When the product complex of the gas-phase protolysis Ir(cod)Cp + CH3OH → Ir(CH3O)(cod) + CpH (singlet; cod: 1,5-cyclooctadiene) is calculated with ωB97X-D3(BJ), the scissile Ir–C bond distance is 2.25 angstrom, the Mayer bond order of the reaction's scissile Ir–C bond is 1.02, the scissile H–O bond distance is 4.62 angstrom, the Mayer bond order of the reaction's scissile H–O bond is 0.00, the r_Ir–O (bond formed during the reaction) is 1.98 angstrom and the Mayer bond order of the Ir–O bond formed in the reaction is 0.70.